r²SCAN+rVV10 predicts that a bilayer of HfSSe (Se-Hf-S from the bottom) on GaSe with its upper layer shifted 5/6 of the cell's long diagonal from AbbA AcB stacking (sites lettered from the bottom, anions in capitals, strained to a common lattice, AbbA BaC is at 1/3) (remark: not checked against measurements) has a stacking energy relative to AbbA BaC of 35.79 meV per unit cell, a van der Waals gap (distance between facing atomic planes) of 3.571 angstrom and an electrostatic potential jump from the vacuum below to the vacuum above of -12.6 mV.
r²SCAN+rVV10 gives a bilayer of SnSSe (S-Sn-Se from the bottom) on GaSe with its upper layer shifted 5/6 of the cell's long diagonal from AbbA AcB stacking (sites lettered from the bottom, anions in capitals, strained to a common lattice, AbbA BaC is at 1/3) (remark: not checked against measurements) a stacking energy relative to AbbA BaC of 47.25 meV per unit cell, a van der Waals gap (distance between facing atomic planes) of 3.566 angstrom and an electrostatic potential jump from the vacuum below to the vacuum above of 264.5 mV.